First-principles data

[PBEsol ΔSCF on r²SCAN+rVV10 geometries] bare α-Al2O3(0001), surface Al atom (bonded to 3 O, and to Cl of the adsorbate; 0.5 Å above the adsorbate-free surface's top heavy atom) beside the adsorbed product of the step HfCl4 → HfCl3* + Cl*, coverage 0.73 per nm² (remark: its lab check passed, but had no case like this; its calibration, in a metal, may not carry over; the product may have lower forms): core-level Al 2p3/2 binding energy (from the vacuum level of the adsorbate-free surface, calibrated to one measured line) = 77.71 eV
[PBEsol ΔSCF on r²SCAN+rVV10 geometries] pristine NiAl(110), surface Al atom (bonded to 6 Ni and 2 Al, and to F of the adsorbate; 0.3 Å above the adsorbate-free surface's top heavy atom) beside reacted hexafluorobutadiene (split into 2 × F (on Al) and C4F4 (on Al and Ni)), θ = 1.08 nm⁻² (remark: its lab check passed, but had no case like this; its calibration, in a metal, may not carry over; other products may be lower): core-level Al 2p3/2 binding energy (from the Fermi level, calibrated to one measured line) = 72.62 eV
[RPBE ΔSCF on r²SCAN+rVV10 geometries] clean (111) surface of aluminum, surface Al atom (bonded to 8 Al, and to O of the adsorbate; level with the adsorbate-free surface's top heavy atom; one of 2 alike) beside the adsorbed product of the step MoO2Cl2 → MoOCl2* + O*, θ = 0.91 nm⁻² (remark: its lab check passed, but had no case like this; the product may have lower forms): core-level Al 2p3/2 binding energy (from the Fermi level, calibrated to one measured line) = 73.10 eV, core-level Al 2p3/2 binding-energy shift (relative to the substrate's own line) = 0.46 eV
[PBEsol ΔSCF on r²SCAN+rVV10 geometries] (101) face of alpha-cristobalite SiO2 carrying 4.9 hydroxyls per square nanometre as single silanols, Al atom (in C2H6Al; bonded to 2 C, and to 2 O of the surface) of the adsorbed product of the step O-SiMe3* + AlMe3 → O-AlMe2* + SiMe4 (earlier: SiMe3(NMe2) binds at O-H and loses NMe2 as HNMe2), θ = 0.61 nm⁻² (remark: its lab check passed, but had no case like this; its calibration, in a metal, may not carry over; the product may have lower forms): core-level Al 2p3/2 binding energy (from the vacuum level of the adsorbate-free surface, calibrated to one measured line) = 78.95 eV
[PBEsol ΔSCF on r²SCAN+rVV10 geometries] bare amorphous InGaZnO4, Al atom (in CH3AlCl; bonded to C and Cl, and to 2 O of the surface) of reacted AlMe2Cl (split into CH3AlCl (on O) and CH3 (on O)), coverage 0.86 per nm² (remark: its lab check passed, but had no case like this; one small patch, and a learned potential made the glass; its calibration, in a metal, may not carry over; other products may be lower): core-level Al 2p3/2 binding energy (from the vacuum level of the adsorbate-free surface, calibrated to one measured line) = 79.54 eV
[r²SCAN ΔSCF on r²SCAN+rVV10 geometries] Mo(110)-(2×1)-O (θ = 1/2, 3-fold hollow sites), Al atom (in CH3AlCl; bonded to C and Cl, and to 2 O of the surface) of reacted AlMe2Cl (split into CH3AlCl (on Mo and O) and CH3 (on Mo)), θ = 0.89 nm⁻² (remark: its lab check passed, but had no case like this; its calibration, in a metal, may not carry over; other products may be lower): core-level Al 2p3/2 binding energy (from the Fermi level, calibrated to one measured line) = 74.30 eV
[PBEsol ΔSCF on r²SCAN+rVV10 geometries] bare RuAl(110), surface Al atom (bonded to 6 Ru and 2 Al, and to O of the adsorbate; level with the adsorbate-free surface's top heavy atom) beside reacted MoO2Cl2 (split into Cl2MoO (on Al and Ru) and O (on Al and Ru)), coverage 1.00 per nm² (remark: its lab check passed, but had no case like this; its calibration, in a metal, may not carry over; other products may be lower): core-level Al 2p3/2 binding energy (from the Fermi level, calibrated to one measured line) = 72.10 eV
[HSE06 ΔSCF on r²SCAN+rVV10 geometries] pristine AlN(10-10), surface Al atom (bonded to 3 N, and to C of the adsorbate; level with the adsorbate-free surface's top heavy atom) beside intact adsorbed AlMe2Cl, θ = 1.08 nm⁻² (remark: its lab check passed, but had no case like this; its calibration, in a metal, may not carry over; at best metastable, as a reacted form is lower): core-level Al 2p3/2 binding energy (from the vacuum level of the adsorbate-free surface, calibrated to one measured line) = 78.20 eV
[HSE06 ΔSCF on r²SCAN+rVV10 geometries] Si(100)-(2×1), with one OH and one H on each dimer, and every OH on the same side of the row, Al atom (bonded to 2 C and Cl, and to O of the surface) of intact adsorbed AlMe2Cl, coverage 0.85 per nm² (remark: its lab check passed, but had no case like this; its calibration, in a metal, may not carry over): core-level Al 2p3/2 binding energy (from the vacuum level of the adsorbate-free surface, calibrated to one measured line) = 77.79 eV
[PBEsol ΔSCF on r²SCAN+rVV10 geometries] bare Ru(0001), Al atom (in CH3Al; bonded to C, and to 3 Ru of the surface) of reacted AlMe2Cl (split into CH3Al (on Ru), CH3 (on Ru) and Cl (on Ru)), coverage 0.99 per nm² (remark: its lab check passed, but had no case like this; its calibration, in a metal, may not carry over; other products may be lower): core-level Al 2p3/2 binding energy (from the Fermi level, calibrated to one measured line) = 72.28 eV
[r²SCAN ΔSCF on r²SCAN+rVV10 geometries] gaseous hydridodimethylaluminium (AlHMe2), Al atom (bonded to H and 2 C), free molecule (remark: its lab check passed, but lacked some of these elements; its calibration, in a metal, may not carry over): core-level Al 2p3/2 binding energy (from the vacuum level, calibrated to one measured line) = 79.80 eV
[HSE06 ΔSCF on r²SCAN+rVV10 geometries] gaseous aluminium trifluoride (AlF3), Al atom (bonded to 3 F), free molecule (remark: its lab check passed, but lacked some of these elements; its calibration, in a metal, may not carry over): core-level Al 2p3/2 binding energy (from the vacuum level, calibrated to one measured line) = 83.61 eV